DFT results

When tetragonal CaY3Mn4Si4 [P4mm] is calculated with r2SCAN meta-GGA, the average Bader volume of Ca is 14.0 Å3, the average Bader volume of Y is 17.5 Å3, the average Bader volume of Mn is 14.3 Å3 and the average Bader volume of Si is 27.9 Å3.

When monoclinic HgNbBr6 [C2/m] is calculated with r2SCAN+rVV10, the cell volume per atom is 30.8 Å3/atom.